Computed values

O at the Σ19 (331)[1-10] symmetric tilt grain boundary in fcc Cu, interstitial, 0.9 solute atoms per nm² / r2SCAN + Landauer transport (remark: this method missed its lab check on pure metals' clean boundaries; may not be converged) / RA_doped − RA_clean 0.108 fΩ m² / ASR (area-specific resistance) 0.362 fΩ m² / mean reflection coefficient for electrons 29.5 % / Landauer conductance per unit area 0.8148 ×10¹⁵ S/m²
gaseous BOF2, name: difluorooxoboron / ωB97M-V//ωB97X-D3(BJ) / weight of O-centered 2p orbitals in the vertical-ionization hole orbital 84 % / weight of F-centered 2p orbitals in the vertical-ionization hole orbital 12 % / RMS radius of the vertically ionized orbital 1.1 Å
silicon-I, ruthenium at a substitutional site, charge 0, atom: Si with 1 Ru at 2.32 Å and 3 Si at 2.37 Å, 2.3 Å from the defect / r2SCAN ΔSCF (remark: such values missed their lab check; one k-point can split like atoms by about 0.3 eV; the frozen core may make Si's shifts 10 to 20% too large) / Si 2p core-level shift relative to the perfect crystal -0.22 eV / initial-state term of ΔE_B(Si 2p) (defective minus perfect crystal) -0.16 eV / final-state term of the Si 2p CLS (referenced to the defect-free bulk) -0.06 eV
clean (0001) facet of Ru, tetrakis(dimethylamido)hafnium adsorbed on a full inhibitor layer of diethyl sulfide (bound by Et2S → C2H5S* + C2H5*; 2.5 per nm²), less one molecule per cell,, 1.57 nm² cell / transition-state theory on rev-vdW-DF2//r2SCAN+rVV10 (remark: not checked against measurements; with estimated vibrations) / k_B T² d ln k_des/dT for molecular desorption at 250 °C 0.91 eV / log10 of the rate constant for non-dissociative desorption in s⁻¹ at 150 °C 8.2 / log10 of the rate constant for non-dissociative desorption in s⁻¹ at 250 °C 10.3 / log10 of the rate constant for non-dissociative desorption in s⁻¹ at 350 °C 11.7
amorphous SiO2 with 4.1 OH per 100 Å² of surface, reaction [C7H18NO2Si]* + Ru(tmm)(CO)3 → [C7H18NO2Si]Ru(tmm)(CO)2* + CO (Ru(tmm)(CO)3 = tricarbonyl(trimethylenemethane)ruthenium) at a full inhibitor layer of (3-aminopropyl)triethoxysilane (bound by APTES + H* → SiC7H18NO2* + C2H6O; 1.4 per nm²), 1.45 nm² cell / HSE06-D3(BJ)//r2SCAN+rVV10 (remark: not checked against measurements; an unconfirmed saddle; one patch of a glass that a learned potential made; other bonds change too; the slab has a lower form) / energy of the transition state with respect to the separated reactants 1.10 eV / E_a from the adsorbed state 1.73 eV
amorphous ZrO2, reaction Zr-O + H2 → Zr-H + H-O of one molecule with one Zr-O bond, at one 2.07 Å bond picked for a low transition state, with the attacked Zr bonded to 6 O, and the leaving O to 3 Zr at angles of 126° and 129° to the bond, in the product / r2SCAN+rVV10 (remark: a learned potential made the glass; other bonds change too; the attacked bond doesn't fully break) / Zr···O separation of the attacked centre and the leaving atom 2.20 Å / d(Zr–H) between the attacked atom and the attacking atom from the molecule 2.04 Å / d(H_attacking–H_transferred) 3.36 Å / leaving O–transferred H separation 0.99 Å
F-terminated wurtzite ZnO(10-10) with 11.9 F/nm², reaction Zn* + PEt3(g) → Zn(PEt3)* at a top Zn atom (originally bonded to 4 F and 1 O), 1.34 nm² cell / ωB97M-V//r2SCAN+rVV10 (remark: not checked against measurements; a state may be metastable; the surface is metastable, as it has a lower form) / energy change on ligand uptake -1.68 eV
the gas-phase reaction SnCl2(AsH3) → SnCl2 + AsH3 / a collision-limit estimate on CCSD(T)//PBE0-D3(BJ) (remark: not checked against measurements; at the collision or kT/h limit) / log10 k_∞ (s⁻¹), upper bound, 200 °C 13.0 / log10 k_∞ (s⁻¹), upper bound, 300 °C 13.1